CaCu$_{3}$Sn$_{4}$O$_{12}$ (calcium copper tin oxide) [Im-3, No. 204], neutral Cu-site vacancy, 40-atom cell, from the pure elements by r2SCAN+D3(BJ)-ATM -> defect formation energy 3.7 eV
ZrTiPd intermetallic [P4/mmm, No. 123], neutral Zr-site vacancy, 54-atom cell, from the pure elements by r2SCAN -> defect formation energy 3.3 eV